Simulation summary

r²SCAN predicts that a (101) film of TaAs2 (about 10 Å thick, with P for the outermost As) has a workfunction of 5.21 eV. MS-PBEl gives Ruddlesden-Popper Fe<sub>2</sub>O<sub>6</sub>Sr<sub>3</sub>(101) surface (film 11.2 angstroms in thickness) (remark: not the ground state) a net spin moment of 0.86 Bohr magnetons per atom. r²SCAN predicts that Cd at the Cu position in delafossite CuLaO<sub>2</sub> in R-3m (25% Cd substitution) has a total magnetic moment per cell of 1 μB and a largest atomic spin magnetic moment of 0.144 μB. TM gives Cd at the Ga position in GaRh<sub>7</sub> in Fm-3m (1 of 4 replaced) a N(E) within ~0.4 eV of E<sub>F</sub> of 1.063 states/eV per atom. PBEsol predicts that Ag<sub>6</sub>Mn<sub>2</sub>Pd<sub>3</sub> in C2/m has a D<sub>calc</sub> of 10.44 g cm⁻³, an average nearest-neighbor distance of 2.766 Å, a lattice parameter a of 8.823 Å, a cell length b of 3.964 Å, a c-axis length of 10.20 Å and a conventional unit-cell parameter β of 106.1 °. PBEsol predicts that Zr at the Hf position in AsHfPTi in P-6m2 (1 of 8 replaced) has a N(E) within ~0.4 eV of E<sub>F</sub> of 0.330 states/eV per atom. SCAN+rVV10 gives a neutral Cd-on-Sn antisite (site 2 of 2) in Cd<sub>3</sub>MgO<sub>6</sub>Sn<sub>2</sub> in Pm (vs. pure elements, 24 atoms/cell) (remark: doubtful: it includes the strain energy of another functional's geometry) a formation enthalpy of 1.58 eV. HISS gives Au<sub>6</sub>Ca<sub>2</sub>Sb(10-10) surface in P-3m1 (film 11.0 angstroms in thickness) a calculated E<sub>gap</sub> of 0.00 eV. BEEF-vdW predicts that a neutral S-on-As antisite in AsMo<sub>2</sub>S<sub>2</sub> in P-1 (30 atoms/cell) has a N(E) within ~0.4 eV of E<sub>F</sub> of 0.344 states/eV per atom. r2SCAN+SOC predicts that Au<sub>3</sub>Rh<sub>2</sub>Zn<sub>4</sub>(0001) surface in P-3m1 (film 8.2 angstroms in thickness) has a N(E) within ~0.2 eV of E<sub>F</sub> of 0.456 states/eV per atom. GAM predicts that I at the Se position (site 1 of 2) in Pd<sub>5</sub>Se<sub>4</sub> in P2<sub>1</sub>/c (1 of 16 replaced) (remark: doubtful: it includes the strain energy of another functional's geometry) has a substitutional energy of 0.14 eV. BLYP predicts that Ag<sub>5</sub>BaZn<sub>2</sub>(100) surface in Immm (film 10.4 angstroms in thickness) has a N(E) within ~0.2 eV of E<sub>F</sub> of 0.393 states/eV per atom.